| crystal | system | method | remark | ¹⁷O quadrupole coupling C_Q (eQV_zz/h) [MHz] | electric field gradient asymmetry parameter |
|---|---|---|---|---|---|
| underdense amorphous InGaZnO4 of density 4.75 g/cm³ | O atom (bonded to 1 In, 1 Ga and 1 Zn; 2.81 Å from the defect) at an O vacancy holding one H (charge -1; as H on metal; the missing O was bonded to 2 In and 1 Ga; nearest metals Ga at 1.7 Å, In at 2.6 Å, Ga at 3.2 Å, Zn at 3.3 Å and In at 3.5 Å) | r2SCAN | such values missed their lab check; a learned potential made the glass; it may ionize in a larger cell; metals trap two of the electrons, and in HSE06 such forms are almost never as stable as charge +1 | 5.38 | 0.13 |